{"compound": "tetragonal La3Si", "space_group": "No. 86", "system": "(100)-oriented surface", "method": "PBEsol", "work function [eV]": 2.84}
{"compound": "cubic Na3OBr", "space_group": "No. 221", "method": "derived from HSE06, and from the study of self-trapping (r2SCAN, with the carrier's self-interaction removed), with any spin-orbit correction", "computed band gap, with any spin-orbit shift, less the depth of the self-trapped hole's level [eV]": 1.84}
{"compound": "Sc2Zr5O13", "space_group": "P-1", "method": "r²SCAN", "energy of formation [eV per atom]": -3.73}
{"compound": "orthorhombic TiTaN", "space_group": "No. 65", "system": "(310)-oriented surface", "method": "r²SCAN", "surface energy [J/m²]": 2.50}
{"compound": "hexagonal ScZr3", "space_group": "No. 194", "method": "r²SCAN", "elongation of the equilibrium shape": 1.07, "flatness of the equilibrium shape": 1, "share of the equilibrium shape on its main form of face [%]": 40.6, "mean surface energy of the equilibrium shape [J/m²]": 1.71, "formation energy of a 5 nm particle [eV per atom]": 0.301, "sphericity of the equilibrium shape": 0.97}
{"compound": "monoclinic Be2Si2AsP3", "space_group": "No. 5", "method": "an optimally tuned hybrid with spin-orbit coupling", "computed band gap [eV]": 1.74}
{"compound": "lanarkite-type Pb2MoO5", "system": "(11-1)-oriented surface", "method": "r2SCAN+rVV10", "ionization potential [eV]": 5.17}
{"compound": "trigonal CaLa2Cu2Pb2As4", "space_group": "No. 164", "method": "r²SCAN", "bulk modulus [GPa]": 44}
{"compound": "monoclinic SrCa7Nb16O32", "space_group": "No. 8", "method": "r2SCANh", "volume [Å³ per atom]": 12.6}
{"compound": "triclinic Y11CrF36", "space_group": "No. 1", "method": "r²SCAN", "remark": "the magnetic order is undecided", "largest atomic moment [μB]": 2.39, "magnetisation [T]": 0.06, "lead of parallel spins over the best other order [meV per magnetic atom]": 0.0}
{"compound": "trigonal Ti10GeSb6", "space_group": "No. 162", "system": "(0001)-oriented surface", "method": "r²SCAN", "work function [eV]": 3.62}
{"compound": "monoclinic La6Ir3Sn", "space_group": "No. 11", "method": "r2SCAN+rVV10", "elongation of the equilibrium shape": 1.06, "flatness of the equilibrium shape": 1.168, "share of the equilibrium shape on its main form of face [%]": 23, "mean surface energy of the equilibrium shape [J/m²]": 0.94, "formation energy of a 5 nm particle [eV per atom]": -0.506, "sphericity of the equilibrium shape": 0.92}
{"compound": "NiCd", "space_group": "P4/mmm", "method": "r²SCAN", "net moment [μB per atom]": 0.00}
{"compound": "orthorhombic MgZnSnO4", "space_group": "No. 74", "method": "HSE06", "computed least direct gap [eV]": 3.98}
{"compound": "monoclinic Ag2ZnIn2S5", "space_group": "No. 8", "system": "interstitial O atom", "method": "r2SCAN, against HSE06's band edges", "defect's acceptor level, above the valence-band top [eV]": 0.72, "defect's deepest level, from the nearer band edge [eV]": 0.52}
{"compound": "Hf2TiC2", "space_group": "C2/m", "method": "r2SCAN+rVV10", "bulk modulus [GPa]": 191}
{"compound": "orthorhombic YAsS", "space_group": "No. 62", "method": "r2SCAN+rVV10", "volume [Å³ per atom]": 20.6}
{"compound": "cubic Cd6MnO8", "space_group": "No. 225", "method": "HSE06", "computed band gap [eV]": 1.70}
{"compound": "rhombohedral Ge3Te4", "space_group": "No. 166", "system": "(0001)-oriented surface", "method": "r²SCAN", "work function [eV]": 4.91}
{"compound": "orthorhombic BaAg2SiTe4", "space_group": "No. 23", "method": "HSE06", "computed least direct gap [eV]": 0.38}
{"compound": "Mg2Ni4C", "space_group": "I41/amd", "method": "r²SCAN", "volume [Å³ per atom]": 11.6}
{"compound": "orthorhombic ZnHfN2", "space_group": "No. 33", "system": "(210)-oriented surface", "method": "r²SCAN", "remark": "may be polar", "surface energy [J/m²]": 1.87}
{"compound": "orthorhombic MgTa2O4", "space_group": "No. 58", "method": "r²SCAN", "volume [Å³ per atom]": 11.1}
{"compound": "tetragonal BeSO4", "space_group": "No. 82", "method": "r²SCAN", "bulk modulus [GPa]": 36}
{"compound": "Ba7ZrTa8O16N8", "space_group": "Pm", "method": "r²SCAN", "bulk modulus [GPa]": 160}
{"compound": "orthorhombic BaCuO2", "space_group": "No. 63", "method": "r²SCAN", "volume [Å³ per atom]": 16.2}
{"compound": "zircon-type ScAsO4", "space_group": "No. 141", "method": "DD-r2SCANH with spin-orbit coupling", "excess of the least direct gap over the band gap by DD-r2SCANH [eV]": 0.00}
{"compound": "B-type Y2O3", "method": "DD-r2SCANH with spin-orbit coupling", "computed band gap [eV]": 6.70, "measured": "Y2O3 (Ia-3): band gap 5.6 eV (approximate)"}
{"compound": "orthorhombic MoFe2B4", "space_group": "No. 71", "system": "(112)-oriented surface", "method": "RPBE", "adsorption energy of N by RPBE [eV]": -0.28}
{"compound": "tetragonal MgCu8", "space_group": "No. 139", "system": "(301)-oriented surface", "method": "r²SCAN", "surface energy [J/m²]": 1.41}
{"compound": "VFe14Ge", "space_group": "Cmmm", "method": "r²SCAN", "bulk modulus [GPa]": 161}
{"compound": "ZnBe2Te3", "space_group": "Cc", "method": "the study of doping limits (r2SCAN, against HSE06's band edges)", "n-type doping limit below the conduction-band bottom [eV]": 0.87, "p-type doping limit above the valence-band top [eV]": -0.80, "higher doping limit [eV]": 0.87}